First-principles data

At the PBE level, the (100) facet of tetragonal GePb2 (I-4m2, no. 119) (7.0 Å thick film) shows a mean nearest-neighbor separation of 2.815 Å, a film thickness t from the outermost nuclear positions of 5.458 Å and a minimum nearest-neighbour distance of 2.736 Å.
At the PBEsol level, the (0001) facet of α-titanium (P63/mmc, no. 194) (9.2 Å thick film) shows a mean nearest-neighbor separation of 2.712 Å, a film thickness t from the outermost nuclear positions of 6.678 Å and a minimum nearest-neighbour distance of 2.712 Å.
At the PBEsol level, the (100) facet of ferroelectric orthorhombic hafnium oxide (5.2 Å thick film) shows a mean nearest-neighbor separation of 1.994 Å, a film thickness t from the outermost nuclear positions of 4.486 Å and a minimum nearest-neighbour distance of 1.988 Å.
At the PBEsol level, the (010) surface of HfTiSi2 (P21/m) (7.4 Å film) shows a mean nearest-neighbor separation of 2.487 Å, a film thickness t from the outermost nuclear positions of 5.729 Å and a minimum nearest-neighbour distance of 2.365 Å.
According to PBEsol, the (10-11) facet of rhombohedral GST124 (R-3m, no. 166) (11.0 Å thick film) has a mean nearest-neighbor separation of 2.824 Å, a film thickness t from the outermost nuclear positions of 10.89 Å and a minimum nearest-neighbour distance of 2.707 Å.
At the PBE level, the (11-20) facet of trigonal CoNiAs2 (P-3m1, no. 164) (7.2 Å thick film) shows a mean nearest-neighbor separation of 2.329 Å, a film thickness t from the outermost nuclear positions of 5.753 Å and a minimum nearest-neighbour distance of 2.257 Å.
At the PBE level, the (10-10) surface of CdMn3Te4 (P-3m1) (11.0 Å film) (remark: not the ground state) shows a mean nearest-neighbor separation of 2.832 Å, a film thickness t from the outermost nuclear positions of 9.902 Å and a minimum nearest-neighbour distance of 2.768 Å.
According to PBE, the (010) facet of monoclinic rhodium silicide (P21/c, no. 14) (6.9 Å thick film) has a mean nearest-neighbor separation of 2.382 Å, a film thickness t from the outermost nuclear positions of 5.215 Å and a minimum nearest-neighbour distance of 2.344 Å.
At the PBE level, the (001) facet of cubic palladium monosilicide (P213, no. 198) (7.3 Å thick film) shows a mean nearest-neighbor separation of 2.480 Å, a film thickness t from the outermost nuclear positions of 5.532 Å and a minimum nearest-neighbour distance of 2.431 Å.
According to LDA, the (11-20) surface of RuIrCo (P3m1) (3.9 Å film) has a mean nearest-neighbor separation of 2.395 Å, a film thickness t from the outermost nuclear positions of 2.460 Å and a minimum nearest-neighbour distance of 2.242 Å.
According to PBE, the (11-20) facet of rhombohedral LiGeSi (R3m, no. 160) (11.6 Å thick film) has a mean nearest-neighbor separation of 2.484 Å, a film thickness t from the outermost nuclear positions of 9.725 Å and a minimum nearest-neighbour distance of 2.382 Å.
According to PBE, the (001) surface of orthorhombic PtSi (Pnma) (12.0 Å film) has a mean nearest-neighbor separation of 2.420 Å, a film thickness t from the outermost nuclear positions of 10.95 Å and a minimum nearest-neighbour distance of 2.382 Å.